DFT results

cubic Pb3GeO [Pm-3m] | LAK | volume 26.6 Å³ per atom
monoclinic Cu2Co2TeO6 [C2/m] | PET-OMat-S (machine-learned potential) | lowest optical phonon at the zone centre (negative if imaginary) 60.46 cm⁻¹
tetragonal Sc2CrCo9 [P4/mmm] | mBEEF (remark: doubtful) | density of states within about 0.4 eV of the Fermi level 0.582 states/eV per atom | spin polarisation near the Fermi level -79.58 % | largest spin moment on one atom 2.687 μB
triclinic NaC9H7O7 [P-1], -1.5% uniaxial strain along [001], other dimensions held | PBEsol (remark: doubtful: the cell isn't fully relaxed) | hole mass (harmonic mean over directions) 2.602 m_e | energy relative to the unstrained cell 0.509 meV/atom | uniaxial stress, positive in tension -0.890 GPa
monoclinic PdS2O5 [C2/c] | GW (G0W0 from PBEsol) | calculated smallest direct gap 2.428 eV
monoclinic Sr3WO6 [C2/m], +1% biaxial strain in the (010) plane | HSE06 | lattice constant a 10.22 Å | lattice constant b 5.872 Å | lattice constant c 6.036 Å | density 5.969 g/cm³ | mean distance to the nearest neighbour 2.099 Å | shortest distance from W to its first shell of neighbours 1.926 Å
orthorhombic TaNbMo2 [Pmmm], -3% biaxial strain in the (010) plane | MACE-MPA-0 (machine-learned potential) | lowest optical phonon at the zone centre (negative if imaginary) 152.4 cm⁻¹
orthorhombic Zr3V [Cmcm], on the lattice of Nb3V | r²SCAN | mean distance to the nearest neighbour 2.668 Å | mean distance from the Zr site to its 14 nearest neighbours 3.014 Å
HfZr2S6 [P-3m1] | r²SCAN (remark: doubtful: the gap is so narrow that the bands may be inverted) | mean electron mass 0.57 electron masses
NbMo [Imm2] | r²SCAN | volume 16.7 Å³ per atom
rhombohedral K2CdSnBr6 [R3] | HSE06 | energy of formation -1.34 eV per atom
monoclinic SrMoWS6 [C2/c] | r²SCAN | volume 23.8 Å³ per atom
monoclinic KRuO3 [P2_1/c] | vdW-DF (remark: doubtful: it includes the strain energy of another functional's geometry) | energy of formation -1.49 eV per atom
orthorhombic NbW2Ge2Si4 [Fmm2], -1.5% uniaxial strain along [010] | PBEsol | calculated band gap 0.00 eV
monoclinic TaNb3AsP3 [Cm] | PBEsol | density of states within about 0.2 eV of the Fermi level 0.140 states/eV per atom
hexagonal CeZnIn [P6_3/mmc], +1.5% biaxial strain in the (11-20) plane | HSE06 (remark: doubtful: the cells may be in different spin or electronic states, so their differences needn't come from the stated change) | net moment 0.47 μB per atom
tetragonal RuNi2Al3 [P4/mmm] | SevenNet-l3i5 (machine-learned potential) | lowest optical phonon at the zone centre (negative if imaginary) 92.93 cm⁻¹
orthorhombic V3PtB4 [Pmmm], -1.5% biaxial strain in the (001) plane | PBEsol+DMFT | largest lasting moment of a d shell in the paramagnet 0.273 μB | largest instantaneous moment of a d shell 1.818 μB | mass enhancement of the quasiparticles 1.221
tetragonal Rb4HfO4 [I-42m] | r²SCAN | volume 29.0 Å³ per atom
hexagonal RbKLiSb [P-6m2] | SevenNet-l3i5 (machine-learned potential) (remark: without LO-TO splitting) | top optical phonon 257 cm⁻¹
trigonal AgInTe2 [P3m1], -0.8% biaxial strain in the (0001) plane | MACE-MPA-0 (machine-learned potential) | energy relative to the unstrained cell 0.856 meV/atom | mean in-plane stress, positive in tension -0.494 GPa
tetragonal HfTi2Cu [P4/mmm] | PBEsol (remark: without LO-TO splitting) | top optical phonon 229 cm⁻¹
KMnCl3 [Pm-3m], at 4 GPa | PET-OMat-S (machine-learned potential) | volume 23.5 Å³ per atom
tetragonal La2RhIn4Ge2 [I4/mmm] | BEEF-vdW | calculated band gap 0.00 eV